Calculated properties

DFT (r2SCAN) gives YIr$_3$AlB [P6$_3$/mmc, No. 194] (remark: doubtful: the cell and its end members may not have kept one structure) a mixing enthalpy with respect to P6/mmm YIr$_3$B$_2$ and P6/mmm YIr$_3$Al$_2$ of 187.8 meV atom⁻¹.